{"compound": "InSc2AlN4", "space_group": "P2/m", "method": "PET-OMAD-S (machine-learned potential)", "bulk modulus B [GPa]": 207}
{"compound": "B2 WMo", "space_group": "Pm-3m", "system": "relaxed from the CsCl structure type", "method": "revPBE", "bulk modulus B [GPa]": 284}
{"compound": "MgCd2ZnS4", "space_group": "P3m1", "method": "PET-MAD-S 1.6 (machine-learned potential)", "bulk modulus B [GPa]": 62}
{"compound": "Pd", "measured": "bulk modulus = 193 GPa (fcc, 298 K, from elastic constants)", "method": "DFT-PBE", "bulk modulus B [GPa]": 170}
{"compound": "HfZrO3S", "space_group": "Pmm2", "system": "in the unit cell of HfZrO3Se", "method": "DFT-PBEsol", "bulk modulus B [GPa]": 42}
{"compound": "InGaP2", "space_group": "P3m1", "method": "DFT-PBE", "bulk modulus B [GPa]": 64}
{"compound": "Mg3Bi", "space_group": "Pm-3m", "method": "DFT-PBEsol", "bulk modulus B [GPa]": 43}
{"compound": "Mn3Pt", "space_group": "Pm-3m", "measured": "bulk modulus = 111 GPa", "method": "DFT-PBE", "remark": "not the ground state", "bulk modulus B [GPa]": 250}
{"compound": "Ti4Nb2CN5", "space_group": "P-3m1", "method": "MACE-MPA-0 (machine-learned potential)", "bulk modulus B [GPa]": 285}
{"compound": "Ba", "space_group": "Im-3m", "measured": "bulk modulus = 9.81 GPa", "method": "revPBE", "bulk modulus B [GPa]": 7}
{"compound": "MgCdZn2S4", "space_group": "P3m1", "method": "SevenNet-0 (machine-learned potential)", "bulk modulus B [GPa]": 59}
{"compound": "B2 AuY", "method": "BLYP", "bulk modulus B [GPa]": 84}
{"compound": "HfCrN2", "space_group": "P4/mmm", "method": "DFT-PBE", "bulk modulus B [GPa]": 239}
{"compound": "2H-Au", "measured": "Au (Fm-3m): bulk modulus = 165 GPa", "method": "EAM (force field)", "bulk modulus B [GPa]": 166}
{"compound": "HfZrNb2N4", "space_group": "Pmm2", "method": "PET-MAD-S 1.6 (machine-learned potential)", "bulk modulus B [GPa]": 240}
{"compound": "GaAl3As3P", "space_group": "R3m", "method": "GFN1-xTB (tight binding)", "bulk modulus B [GPa]": 65}